Simulation summary

formula  symmetry  case  theory  result  measured
NbIn$_{4}$S$_{2}$  P-3m1, no. 164  wavelength: 633, thickness: 10  r²SCAN+rVV10, from the optical spectrum  free-carrier plasma energy 5.37 eV  -
Pt$_{6}$SbAsTe$_{2}$  R3m, no. 160  -  r²SCAN+D4  atomic volume 20.1 Å3/atom  -
K$_{2}$BiIrO$_{6}$  Fm-3m, no. 225  (210) surface plane  r²SCAN  surface energy per unit area 0.45 J m-2  -
BaLa$_{4}$Si$_{3}$O$_{13}$  P6$_{3}$, no. 173  plane: (0 0 1), along: 1 0 0  r²SCAN  ideal shear strength (ISS) 6.3 GPa; γ at τ$_{max}$ 15 %  -
InF$_{2}$  Fm-3m, no. 225  -  r²SCAN+rVV10  ħω_p,a 3.79 eV; ω$_{p}$,b 3.79 eV; ω$_{p}$,c 3.79 eV; largest principal value of the plasma frequency tensor 3.79 eV  -
Hf3Bi  P42/n  -  r²SCAN, with independent particles  k$_{film}$(193 nm) 2.29; Re(ñ) of the film at 193 nm 2.01; thickness needed to block 193 nm light to OD 3 46 nm  -
Ni$_{2}$PdSn$_{4}$  C2/m, no. 12  -  r²SCAN  bulk modulus B 110 GPa  -
MgHf$_{2}$Co$_{2}$CuSb$_{3}$  P3m1, no. 156  -  r²SCAN  magnetic moment per atom 0.00 μB per atom  -
BiInO3  Pna21  -  r²SCAN  elastic shear modulus 48 GPa; E-modulus 126 GPa  -
BaAu$_{2}$SiSe$_{4}$  I222, no. 23  -  r²SCAN+rVV10  atomic volume 27.0 Å3/atom  -
barium manganese tungstate  Fm3̄m, No. 225  temperature: 300, grain: 50  Boltzmann equation in PET-OMat, on a structure that the potential relaxed and DFT didn't  direction-averaged κ$_{L}$ for 50 nm grains at 300 K from the phonon BTE with an MLIP 3.00 W/(m K)  -
Si$_{3}$H$_{4}$  P2$_{1}$, no. 4  nonmagnetic calculation  r²SCAN  atomic volume 15.8 Å3/atom  -
Ta$_{2}$Se  C2/m, no. 12  -  r²SCAN  electrical resistivity at 300 K 88.5 μΩ-cm  -
Sr$_{2}$LaGaV$_{2}$O$_{9}$  C2, no. 5  (10-1) surface plane  r²SCAN  vacuum work function 3.31 eV  -
Fe$_{5}$Co$_{5}$Al$_{6}$Si$_{4}$  I-4, no. 82  -  PBEsol  D$_{calc}$ 6.55 g/cm^3; ΔE vs. competing phases 12 meV per atom; total DOS at the Fermi energy 0.18 per eV per atom  -
DyNi₃Al₉  #155  (011̄5)-oriented surface, spin-unpolarized  r²SCAN  surface energy per unit area 1.82 J m-2  -
TaCOF$_{7}$  Cm, no. 8  -  the Bethe-Salpeter equation for an X-ray absorption spectrum (on r²SCAN's bands)  Bethe–Salpeter C 1s photoabsorption cross section at the lowest-energy peak 9.90 Mb  -
VF2  Pnma  -  r²SCAN+U  D$_{calc}$ 3.85 g/cm^3; ΔE vs. competing phases 28 meV per atom  VF2 (P42/mnm): density = 3.96 g/cm³ (293 K)
Y4C7  P21/c  -  r²SCAN  D$_{calc}$ 4.59 g/cm^3; ΔE vs. competing phases -40 meV per atom; cohesive energy E$_{c}$ 6.79 eV/atom  -
Ti$_{5}$Cu$_{4}$B$_{8}$  Immm, no. 71  -  r²SCAN  elastic shear modulus 161.1 GPa; E-modulus 386 GPa  -
Ge$_{7}$S$_{8}$  Imm2, no. 44  -  r²SCAN+D4  atomic volume 24.9 Å3/atom  -
ScAu$_{3}$  I4/mmm, no. 139  (213) surface plane  r²SCAN  surface energy per unit area 1.20 J m-2  -
MgCdS2  P3m1  temperature: 300  r²SCAN+rVV10  c-axis lattice thermal conductivity at 300 K from the Boltzmann transport equation with r2SCAN 2.94 W/(m K)  -
SiSe$_{2}$  I-4, no. 82  -  HSE06  formation energy from the elements -0.52 eV/atom  SiSe2 (phase not stated): formation enthalpy = -177.6 kJ/mol (single crystal, 298.15 K, fluorine combustion calorimetry)